Calculated properties

Formula; Space group; Method; Softest optical mode frequency at q = 0 (negative if unstable) [cm⁻¹]
CaNiLiGa; #160; HSE; 129.0
Ti3MoRu2; #123; r²SCAN; 105.9